Calculated properties

We ran r²SCAN-D4/SMD//B3LYP-D4 on the aqueous cleavage of the Si-Si bond of Si(SiH3)F2-SiH3 (a cluster model of silicon) by water (helped by NH3) (3 further explicit waters, etchant at 1 mol/L, associative path) (remark: this method missed its lab check) and found that its Gibbs energy of the reactant complex relative to the separated reactants (25 °C) is 16.9 kJ/mol, its Gibbs energy of the first transition state relative to the separated reactants (Si-O forms and 2 H transfers, 25 °C) is 22.1 kJ/mol, its Gibbs energy of the intermediate relative to the separated reactants (adduct, 25 °C) is -20.8 kJ/mol, its Gibbs energy of the second transition state relative to the separated reactants (Si-Si breaks and H transfer, 25 °C) is 26.7 kJ/mol and its Gibbs energy of the product complex relative to the separated reactants (25 °C) is -128.7 kJ/mol.
We ran r²SCAN+rVV10 on one H2O molecule in amorphous SiOCN (hydrogen content 11 at.%, cell composition Si$_{40}$O$_{40}$N$_{18}$C$_{10}$H$_{14}$) (min.-energy site, 1 cell, d(center–nearest atom) = 1.97 Å in pristine glass, min. contact d(H···O) = 1.88 Å) (remark: not checked against measurements; the glass is a bond-switching model; for the intact gas, which may also react with the glass) and found that its solution energy (from the free gas, negative if bound) is -0.81 eV and its zero-point correction to the solution energy is 0.10 eV.
We ran r²SCAN+rVV10 on a free-standing (010) slab of monoclinic (P21/c) Hf$_{0.5}$Zr$_{0.5}$O$_2$ with 6 cation layers (alternating planes of hafnium and zirconium, uptake of 2 HF per 27 Å² cell on each face) (remark: not checked against measurements) and found that its surface energy (mean of both faces, relative to the crystal and free HF at 0 K) is -0.86 J/m², its energy relative to the bulk monoclinic (P21/c) phase and free HF at 0 K is -238.6 meV per cation and its energy change from the bare film (per HF taken up, negative if favorable) is -2.115 eV.
We ran r²SCAN on Au on Si's site next to C on Si's site in diamond cubic Si in Fd-3m (charge 0, Cs but nearly C3v symmetry, atom: the defect's C, with 3 Si and 1 Au as neighbours) and found that its on-site force constant (stiffest axis, with all other atoms held) is 16.1 eV/Å², its on-site force constant (middle axis, with all other atoms held) is 15.7 eV/Å² and its on-site force constant (softest axis, with all other atoms held) is 10.2 eV/Å².
We ran r²SCAN+rVV10 on an O dangling bond (backed by three Hf) near the interface of amorphous HfO2 on monolayer WS2 (1.4 Å into the amorphous HfO2 from interface 2, total charge 0, reaction: O-H + H′2 → O-H′ + HH′) (remark: one path at one site in one model; not checked against measurements) and found that its reaction energy (final less initial state) is 0.00 eV.
When the abstraction reaction SiH(CH$_3$)$_3$ + O → Si(CH$_3$)$_3$ + OH in the gas phase is calculated with transition-state theory with Eckart tunneling on ωB97M-V//ωB97X-D3(BJ) (remark: a lower saddle may exist), the log10 of the reaction probability per collision (100 °C, high-pressure limit) is -1.3, the log10 of the reaction probability per collision (200 °C, high-pressure limit) is -1.5, the log10 of the reaction probability per collision (300 °C, high-pressure limit) is -1.6 and the log10 of the reaction probability per collision (400 °C, high-pressure limit) is -1.7.
When the reaction [C6H5N]H* + HfCl4 → [C6H5N]HfCl3* + HCl at a full inhibitor layer of aniline (bound by aniline → C6H6N* + H*; 2.7 per nm²) on bare NiSi(010), in the setting Pnma, whose b is the shortest axis (1.13 nm² cell, gas at 10 Pa) is calculated with transition-state theory on r²SCAN+rVV10 (remark: not checked against measurements; from a constrained structure, not a true saddle; the slab has a lower form; with estimated vibrations), the Arrhenius activation energy of the reaction from the adsorbed state (250 °C) is 2.13 eV, the log10 of the prefactor of the reaction from the adsorbed state in s⁻¹ (250 °C) is 13.1, the log10 of the rate constant of the reaction from the adsorbed state in s⁻¹ (250 °C) is -7.4 and the log10 of the reaction probability per collision (250 °C) is -14.2.
When the reaction Ir(CO)2* → Ir(CO)* + CO* on Ir(111) is calculated with RPBE//rev-vdW-DF2, the activation barrier from the adsorbed reactant is 0.43 eV.
We ran HSE06 (relaxed in HSE06) on an O vacancy in amorphous InGaZnO4 (cooled at 270 K/ps) (168-atom sample no. 5, Fermi level at the conduction band minimum, against ½O2) (remark: a learned potential made the glass; not checked against measurements; corrected for the glass's own relaxation) and found that its formation energy at the most stable site (charge +2) is 2.57 eV.
When Sb substituting for Si at the coincidence interface of tetragonal WSi2(110) with Ta-terminated WC-type TaN(0001) (one solute atom per 0.71 nm², matched at 4:9 surface cells, rotated by 0.2°, TaN strained by 3.1% and 2.3%) is calculated with GGA-PBEsol (remark: the same calculation in r2SCAN missed its lab check; an idealized interface, with no sites tried inside the TaN; the conductor would break within itself first), the Rice-Wang change in the work of separation per solute atom (negative if embrittling) (solute on the TaN fracture surface) is -2.75 eV.
When a Zn atom (neighbours O at 1.95, 1.97, 2.02 and 2.03 Å; H at 1.68 Å; nearest metal Zn at 2.84 Å; 1.68 Å from the defect) at interstitial H (charge 0; as H on metal; nearest metals Zn at 1.7 Å, In at 2.4 Å, Zn at 2.8 Å, In at 2.9 Å and Zn at 3.1 Å) in amorphous In-Zn oxide (In:Zn = 1:2) is calculated with HSE06 on r²SCAN geometries (remark: a learned potential made the glass; the structure isn't a minimum in HSE06; this form is never the stable one in HSE06), the net s spin on the atom (in its PAW sphere) is -0.015 electrons, the net p spin on the atom (in its PAW sphere) is -0.003 electrons and the net d spin on the atom (in its PAW sphere) is 0.100 electrons.
We ran ωB97M-V//PBE0-D3(BJ) on the gas-phase reaction Ga(CH2tBu)Cl2 → GaCl2 + CH2tBu (remark: not checked against measurements) and found that its bond dissociation enthalpy at 298 K is 308.2 kJ/mol, its Gibbs energy of reaction at 298 K and 1 bar is 250 kJ/mol, its Gibbs energy of reaction at 500 K and 1 bar is 208 kJ/mol and its Gibbs energy of reaction at 700 K and 1 bar is 167 kJ/mol.
When the third intermediate in the aqueous cleavage of the Si-O bond of SiF3-OGe(OH)3 (a cluster model of SiGe's oxide) by F⁻ (3 further explicit waters, etchant at 1 mol/L, associative path; at this point: adduct) is calculated with ωB97M-V/SMD//B3LYP-D4, the Si-O Wiberg bond order (bond to the leaving group) is 0.34, the intrinsic atomic orbital charge on the central Si is 1.98 e and the intrinsic atomic orbital charge on the leaving O is -0.80 e.
When the point defect Si$_\text{S}$ in 3R-MoS$_2$ in R3m (lattice site of multiplicity 3 and Wyckoff letter a, bonded to 3 Mo, bond lengths averaging 2.40 Å) is calculated with HSE (remark: a lower state may be missing; a further charge may be stable), the highest stable charge is 0.00 e.
When a Ga$_\text{Si}$-H$_\text{i}$ pair in zinc-blende Si$_{0.5}$Ge$_{0.5}$ in F$\bar{4}$3m (ordered alloy, ground-state structure in each charge state) is calculated with HSE (remark: the pair may not be bound; not checked against measurements), the transition level above the valence band top at a hydrostatic volume change of -1.5% (0/-2) is 1.029 eV, the transition level above the valence band top at a hydrostatic volume change of +1.5% (0/-2) is 1.082 eV and the transition level above the valence band top at -1% strain under uniaxial stress along [110] in the most favourable orientation (0/-2) is 0.973 eV.
When CH$_2$NH$_2$* on Ni(111) is calculated with RPBE//rev-vdW-DF2 (remark: the same calculation in rev-vdW-DF2 missed its lab check), the formation energy (against CH4(g), NH3(g) and H2(g)) is 1.46 eV.
When a free pair of neutral argon and zinc atoms (pair potential normalized to the Coulomb repulsion of the bare nuclei, lowest electronic state obtained) is calculated with scalar-relativistic r²SCAN (remark: not checked against measurements), the screening function (1.8 Å apart) is 0.000943, the screening function (2 Å apart) is 0.000572, the screening function (2.2 Å apart) is 0.000357, the screening function (2.4 Å apart) is 0.000224, the screening function (2.6 Å apart) is 0.000139 and the screening function (2.8 Å apart) is 8.43e-05.
When an O atom (neighbours Ga at 1.97 Å (which has 5 O), Ga at 1.97 Å (5 O), Ga at 2.03 Å (4 O), Zn at 2.14 Å (5 O); 2.9 Å from the defect) at an O vacancy (charge +1; the missing O was bonded to 2 Ga and 2 Zn; nearest metals Ga at 2.0 Å, Ga at 2.1 Å, Zn at 2.5 Å, Zn at 2.7 Å and Ga at 3.1 Å) in a-GaZnO (Ga:Zn = 5:1) is calculated with LAK on r²SCAN geometries (remark: a learned potential made the glass; this form is never the stable one in HSE06), the net s spin on the atom (in its PAW sphere) is 0.012 electrons and the net p spin on the atom (in its PAW sphere) is 0.059 electrons.
We ran r²SCAN-D4//ωB97X-D3(BJ) on the gas-phase dissociative ionization e⁻ + ZrCl3I → ZrCl3 + I⁺ + 2 e⁻ (remark: not checked against measurements; includes a large, rough spin-orbit shift) and found that its thermochemical threshold energy at 0 K is 13.82 eV.
When an Mg_Al–O_N complex at the 180° domain wall lying in the (10$\bar{1}$0) plane of wurtzite AlN (zigzag polarity-inversion boundary IDB*, defect charge 0, crystal coordinates (0.333, 0.667, 0) and (0.333, 0.667, -0.5) on the nonpolar parent's axes, one defect per 93 Å² of interface) is calculated with r²SCAN on r²SCAN+rVV10 geometries (remark: not checked against measurements), the binding energy to the wall (positive if they attract) is -0.029 eV and the size of its energy difference between the two domains is 0.508 eV.
We ran ωB97M-V//PBE0-D3(BJ) on the gas-phase reaction V(NtBu)Me3 → V(NtBu)Me2 + Me and found that its bond dissociation enthalpy at 298 K is 232.3 kJ/mol, its Gibbs energy of reaction at 298 K and 1 bar is 185 kJ/mol, its Gibbs energy of reaction at 500 K and 1 bar is 152 kJ/mol and its Gibbs energy of reaction at 700 K and 1 bar is 119 kJ/mol.
We ran harmonic transition-state theory on optB88-vdW//rev-vdW-DF2 on the surface reaction CF(a) → C(a) + F(a) on the Rh(111) facet (remark: the same calculation in rev-vdW-DF2 missed its lab check on barriers) and found that its log10 of the forward rate constant in s⁻¹ (200 °C) is -2.2, its log10 of the forward rate constant in s⁻¹ (300 °C) is 0.5, its log10 of the forward rate constant in s⁻¹ (400 °C) is 2.4 and its log10 of the backward rate constant in s⁻¹ (300 °C, per site at unit coverages) is 3.4.
We ran RPBE on oxygen vacancy (V_O) close to the interface between amorphous SiO$_2$ and amorphous InGaZnO$_4$ (6.3 Å into the amorphous InGaZnO4 from interface 2, total charge 0, reaction: the O vacancy + H2 → 2 H on its cations) (remark: one path at one site in one model; not checked against measurements) and found that its energy of the transition state relative to the neutral site alone and H2 in the gas is 1.67 eV.
We ran HSE on an O$_\text{i}$-O$_\text{i}$ pair in bixbyite In$_2$O$_3$ in Ia$\bar{3}$ (charge +1, spin 1/2, about C1 symmetry, nucleus: In with 5 O at 2.06 to 2.20 Å, 3.02 Å from the atom with the most spin) (remark: the isotropic part lacks core polarization) and found that its principal ¹¹⁵In hyperfine value (smallest in size) is -25.6 MHz, its principal ¹¹⁵In hyperfine value (middle in size) is -32.8 MHz and its principal ¹¹⁵In hyperfine value (largest in size) is -34.2 MHz.
When the reaction Ru(dmbd)(CO)2* + H2 → Ru(dmbd)(CO)(H2)* + CO (with the co-reactant's H-H bond parted) on amorphous Si3N4 with 4.3 NH2 and 4.3 NH per nm², carrying the product of Ru(dmbd)(CO)3 → Ru(dmbd)(CO)2* + CO (1.16 nm² supercell) is calculated with optB88-vdW//r²SCAN+rVV10 (remark: not checked against measurements; its edge-sharing tetrahedra may be unusually reactive; one patch of a glass that a learned potential made; the ligand could probably leave far faster unaided; the slab has a lower form), the activation barrier (from the adsorbed state) is 1.99 eV and the transition-state energy (relative to the separated reactants) is 1.88 eV.
We ran optB88-vdW//rev-vdW-DF2 on cleavage of the Co–CH$_3$N(CH$_2$)CH$_2$CH$_2$N(CH$_3$)CH$_3$ bond in adsorbed Co(CH$_3$N(CH$_2$)CH$_2$CH$_2$N(CH$_3$)CH$_3$)Cl$_2$, yielding CoCl$_2$* + CH$_3$N(CH$_2$)CH$_2$CH$_2$N(CH$_3$)CH$_3$*, on Co/Si-terminated CoSi(100) (remark: the same calculation in rev-vdW-DF2 missed its lab check; no saddle, as the path falls straight to the products; the top lies below the separated reactants or products) and found that its energy of the proposed path's top above the adsorbed reactant is -0.01 eV.
We ran ωB97X-D3(BJ) on the post-reaction complex in the gas-phase reaction of MoOF$_4$ with HOSiH$_2$OSiH$_2$OH to give MoO(OSiH$_2$OSiH$_2$OH)F$_3$ and HF (singlet; second reactant: a molecular model of a pair of neighbouring silanols; surface modeled: silica) and found that its entropy at 298 K and 1 bar relative to the separated reactants is -183.8 J/(mol K) and its total Hirshfeld charge on the first reactant's atoms is -0.10 e.
When the dipolar dissociation (DD) channel e⁻ + SO$_2$Cl$_2$ → O⁻ + [SOCl$_2$]⁺ + e⁻ (gas phase) is calculated with CCSD(T)//ωB97X-D3(BJ) (remark: not checked against measurements), the thermochemical threshold energy at 0 K is 13.37 eV.
We ran transition-state theory on optB88-vdW//r²SCAN+rVV10 on tricarbonyl(trimethylenemethane)ruthenium adsorbed on a full inhibitor layer of (3-aminopropyl)triethoxysilane (bound by APTES + H* → SiC7H18NO2* + C2H6O; 1.4 per nm²) on amorphous SiO2 with 4.1 OH per nm² (1.45 nm² cell) (remark: not checked against measurements; one patch of a glass that a learned potential made; the slab has a lower form; with estimated vibrations) and found that its Arrhenius activation energy of molecular desorption (250 °C) is 0.71 eV, its log10 of the rate constant of molecular desorption in s⁻¹ (150 °C) is 9.0, its log10 of the rate constant of molecular desorption in s⁻¹ (250 °C) is 10.7 and its log10 of the rate constant of molecular desorption in s⁻¹ (350 °C) is 11.8.
When a Si atom (bonded to 1 N at 1.67 Å and 3 C at 1.89 to 1.90 Å; bonded to the added N; 5.7 Å into the 4H-SiC from the interface at the Si face (0001) of 4H-SiC) at a C vacancy with 3 N in place of 3 Si beside it (charge -3; 3.8 Å into the 4H-SiC from the interface at the Si face (0001) of 4H-SiC) in a stack of SiO2 on the polar faces of 4H-SiC is calculated with HSE (remark: one small model of the interface; includes a wider rearrangement of the stack; atoms move off their sites), the intrinsic-atomic-orbital (IAO) charge of Si (ground state) is 1.18 e.
When vacancy-mediated nickel diffusion in TiC in Fm$\bar{3}$m (occupying the C lattice site, associated with a missing C atom) is calculated with RPBE on r²SCAN geometries (remark: not checked against measurements; activation energies built on it missed their lab check), the migration barrier (in all three dimensions) is 2.06 eV and the top of the highest hop in which the guest moves (above the lowest guest-vacancy pair) is 0.26 eV.
When an extra K atom in hydrogenated amorphous silicon carbide (SiC:H) with 42% H (charge: +1, configurational average over supercells) is calculated with r²SCAN+rVV10 on r²SCAN geometries (remark: not checked against measurements; the glass is a bond-switching model), the barrier to migrate 10 Å from its lowest site is 1.72 eV.